Calculated properties

When monoclinic Li₂Al₂SeS₃ (space group No. 5) is calculated with BEEF-vdW, the mixing energy relative to LiAlS₂ and LiAlSe₂ in the I-42d structure is 4.834 meV per atom.